Calculated properties

formula	space group	case	functional	result
Mg6Cd6Sn12BiP23	P1	-	HSEsol	net magnetization 0.00 μB/atom
Ti7Al13	Pmmm	-	r2SCAN	density 3.61 g cm⁻³; ΔE vs. competing phases 13 meV atom⁻¹; E_coh 4.43 eV per atom; N(E_F) 0.37 per eV per atom
PaOI3	C2/m	-	r²SCAN+rVV10	heat of formation -1.84 eV per atom
BaNbO3	Cmcm	-	r²SCAN+rVV10	density 6.38 g cm⁻³; ΔE vs. competing phases 149 meV atom⁻¹; E_coh 6.55 eV per atom; N(E_F) 0.21 per eV per atom
Cs7K2Ag3As2I6	R-3m	-	r²SCAN+rVV10	cell volume per atom 41.0 Å3/atom
La3Ga3Mo2O12	Ia-3d	-	HSE06	computed E_gap 2.28 eV
(21-30) Mg3In4 surface	R-3	-	r²SCAN+rVV10	workfunction 3.84 eV
(401) AgBi2Te4 surface	C2/m	-	r²SCAN+rVV10	surface energy γ 0.33 J/m2
CaSF	Cmce	-	r2SCAN	surface energy weighted by Wulff facet area fractions 0.55 J/m2; fraction of the Wulff shape covered by the predominant {hkl} family 62 %; flatness of the Wulff polyhedron 1.11; elongation of the equilibrium crystal shape 1.01; sphericity of the Wulff shape 0.93; formation energy at a particle size of 5 nm -2.822 eV per atom
MgPd7Si2	I4/mmm	-	r2SCAN	heat of formation -0.64 eV per atom
Cd4Ti8N7	P-3m1	-	PBEsol	cell volume per atom 11.8 Å3/atom
BaLaZn3	Cmcm	-	r²SCAN+rVV10	cell volume per atom 27.6 Å3/atom
Sc2Os3Al	P63/mmc	(0001) surface	r2SCAN	surface energy γ 1.96 J/m2
GeIrO4	P2/m	-	r2SCAN	maximum atomic magnetic moment μ_max 0.52 μB; saturation magnetization 0.00 T; energy change from FM to the most stable non-FM ordering -3 meV per magnetic atom
Hf3CrC3	Cm	-	r2SCAN	heat of formation -0.71 eV per atom
Hg2BeBr2Cl2	C2	-	r²SCAN+rVV10	modulus of rigidity (G) 6 GPa; tensile modulus 16 GPa